DFT results

- Sr5Ti5O13 (P-1, triclinic): r2SCAN+U net magnetization 0.0 Bohr magnetons per atom
- monoclinic TaS3: r2SCAN+rVV10 ω_max 509 1/cm, phonon band center 250 1/cm, Debye temperature ΘD based on the mean phonon frequency ⟨ω⟩ 480 K, largest phonon band gap 39 1/cm, zero-point energy (ZPE) 46.5 meV atom⁻¹, specific heat at constant volume at 298 K 0.314 J/(g K)
- Zr2TiPd4Sb4 (I-42m): r²SCAN mean Zr on-site force constant 176 N/m, mean Ti on-site force constant 134 N/m, mean Pd on-site force constant 148 N/m, mean Sb on-site force constant 148 N/m
- Fe3GaGe2 (P6/mmm, hexagonal): r²SCAN mean Fe on-site force constant 197 N/m, mean Ga on-site force constant 129 N/m, mean Ge on-site force constant 135 N/m